Computed values

| formula | system | theory | remark | ground-state Bader charge of Ru [e] | final-state partial charge on Ru from Bader analysis, including the charge of the core hole [e] | initial-state Ru 3d5/2 CLS range over like atoms (max − min) [eV] |
|---|---|---|---|---|---|---|
| bare Ru(0001) | surface Ru atom (bonded to 9 Ru, and to F of the adsorbate; level with the adsorbate-free surface's top heavy atom; one of 8 alike) beside reacted NF3 (split into N (on Ru) and 3 × F (on Ru)), coverage 0.99 per nm² | r2SCAN on r2SCAN+rVV10 geometries | other products may be lower | 0.15 | -0.14 | 0.19 |